First-principles data

crystal	case	method	remark	min. d(W–Ti), adsorbate W to surface Ti [Å]	min. d(W–Si), adsorbate W to surface Si [Å]	min. d(F–Ti), adsorbate F to surface Ti [Å]	maximum adsorption-induced W–F bond length change [Å]
WF₆ on bare C54-phase TiSi₂(001)	molecular adsorption, coverage 0.64 nm⁻²	r2SCAN+rVV10	the thin slab distorts; the surface is metastable, as it has a lower form; at best metastable, as a reacted form is lower in r2SCAN+rVV10	2.75	2.55	1.94	0.316